Task: estimate the DFT (r2SCAN) result for V8Ga2Al [C2/m, #12].
Answer: elastic constant (C11) 272 GPa, elastic constant (C12) 88.8 GPa, elastic constant (C13) 55.5 GPa, elastic constant (C22) 277 GPa, elastic constant (C23) 85.9 GPa and elastic constant (C33) 289 GPa

Task: estimate the r2SCAN+rVV10 result for Tl3Sn2TaS6 [C2/m, #12].
Answer: nearest neighbours (Ta–S) 2.47 Å, nearest neighbours (Sn–S) 2.79 Å and nearest neighbours (Tl–S) 3.08 Å

Q: What does DFT (r2SCAN) give for EuYIn2 [P4/mmm]?
A: The unscreened plasma energy of free electrons is 3.48 eV, the lowest plasmon is 11.82 eV, the sunlight absorbed by an opaque piece is 42 %, the daylight through a 10 nm film is 18 % and the mean interband ε2 from 800 to 2500 nm is 29.

Task: estimate the DFT (r2SCAN) result for Yb2AmTaO6 [P21/c].
Answer: magnetic moment 0.60 μB/atom

Task: estimate the DFT (r2SCAN) result for LaIrPdSn2 [P4/nmm].
Answer: plasma frequency 4.30 eV, rms Fermi velocity 5.35 ×10⁵ m/s, resistivity times mean free path 14.7 ×10⁻¹⁶ Ω m², lowest plasma frequency 2.76 eV, highest plasma frequency 4.89 eV and resistivity times mean free path along best axis 11.5 ×10⁻¹⁶ Ω m²

Q: What does r2SCAN+U give for ScCrNbO6 [P-31c, #163]?
A: The shear modulus is 46.9 GPa, the Young's modulus is 130 GPa, the Poisson ratio is 0.38, the density is 4.76 g/cm³, the hydrostatic bulk modulus is 178 GPa and the universal anisotropy index is 7.8.

Q: What does DFT (r2SCAN) give for ScRh2Si [Cmcm, #63]?
A: The field gradient Vzz (Sc) is -1.61 ×10²¹ V/m², the field gradient's asymmetry (Sc) is 0.27, the quadrupole coupling size (Sc) is 8.58 MHz, the highest NQR line (Sc) is 1.83 MHz, the field gradient Vzz (Rh) is 5.49 ×10²¹ V/m² and the field gradient's asymmetry (Rh) is 0.60.

Q: What does DFT (r2SCAN) give for Ti2RhSi2 [C2/m]?
A: The unscreened plasma energy of free electrons is 2.71 eV, the least unscreened plasma energy over polarisations is 2.42 eV, the lowest plasmon is 18.96 eV, the sunlight absorbed by an opaque piece is 45 %, the daylight through a 10 nm film is 22 % and the width of hyperbolic range is 0.00 eV.

Task: estimate the r2SCAN+rVV10 result for Tl5USe5 [C2/m, #12].
Answer: distance to the next valence band of its spin 0.00 eV

Q: What does DFT (r2SCAN) give for Mg3Cu4P4 [Immm]?
A: The resistivity times mean free path along worst axis is 47.6 ×10⁻¹⁶ Ω m².

Q: What does DFT (r2SCAN) give for Sc2FeCo5B2 [P4/mbm, #127]?
A: The elastic constant (C11) is 346 GPa, the elastic constant (C12) is 113 GPa, the elastic constant (C13) is 117 GPa, the elastic constant (C33) is 334 GPa, the elastic constant (C44) is 135 GPa and the elastic constant (C66) is 126 GPa.

Task: estimate the DFT (r2SCAN) result for YNi2Al3 [P6/mmm, #191].
Answer: nearest neighbours (Ni–Al) 2.47 Å and nearest neighbours (Y–Ni) 2.81 Å